Calculated properties

crystal  space group  case  method  remark  result
MgLa2O4  Cmce  Cu substituting for Mg, 1 in 4  DSH  -  theoretical widest DOS gap near the Fermi level E$_F$ 5.387 eV; theoretical energy separation between the highest filled and lowest empty states 5.387 eV; total magnetic moment per cell 1 μ_B; largest on-site spin moment 0.836 μ_B
EuHg  Pm-3m  (1 1 0) facet, 10.7 Å film  HSE06  -  spin polarization P close to the Fermi level -2.80 %; largest on-site spin moment 7.059 μ_B
Ca$_6$Mg$_5$Al  Immm  (1 0 0) facet, 8.2 Å film  PBEsol+D3(BJ)  -  work function Φ 3.2 eV
Sn3Ge3Si4  Cm  neutral Ge vacancy (next to 1 Ge and 3 Si), 30-atom cell  r2SCAN  doubtful: a label or description may not fit the structure that was computed  mean outward NN displacement Δr around the defect -0.633 angstrom
W$_2$CrS$_4$Se$_2$  P3m1  neutral Cr interstitial (Cr$_{\mathrm{i}}$), 36-atom cell  r2SCAN  doubtful: the cells may be in different spin or electronic states, so their differences needn't come from the stated change  theoretical energy separation between the highest filled and lowest empty states 0.000 eV
Ru$_4$Pd$_2$Ni$_2$Si$_7$Ge  Cm  -  PBEsol  -  E$_{form}$ -0.6 eV per atom
HfAgGe$_2$  P4/nmm  (1 0 0) facet, 7.7 Å film  HSE06  -  work function Φ 4.6 eV
MgGeP2  I-42d  Pt substituting for Mg, 1 in 8  r2SCAN+rVV10  doubtful: it includes the strain energy of another functional's geometry  substitution energy 1.3 eV
ZrTi$_3$Ta$_2$Ge$_4$  Amm2  -  PBEsol  -  average DOS within approximately ±0.4 eV of the Fermi level 0.499 states/eV per atom; G$_H$ 98.21 GPa; Young's modulus (Voigt–Reuss–Hill average) 245.2 GPa; maximum phonon frequency at Γ (simulation cell) 321.6 1/cm; enthalpy of mixing ΔH$_{mix}$ from the P4/mbm end members Ti$_2$TaGe$_2$ and Zr$_2$TaGe$_2$ 18.45 meV/atom; polycrystalline Poisson's ratio ν (Hill average) 0.248
Cd8S3Se3Te2  Pm  neutral H interstitial, 32-atom cell  HSE06  -  theoretical widest DOS gap near the Fermi level E$_F$ 1.263 eV; theoretical energy separation between the highest filled and lowest empty states 0.000 eV
Ca$_2$PtPd$_3$Al$_4$  P-4m2  -  r2SCAN  -  cell parameter a 4.348 angstrom; lattice constant c 9.975 angstrom
lithium triniobate  P1  neutral Nb-site vacancy (VNb) (site 3 of 3), 36-atom cell  r2SCAN+D3(BJ)  -  total magnetic moment per cell 3 μ_B; largest on-site spin moment 0.769 μ_B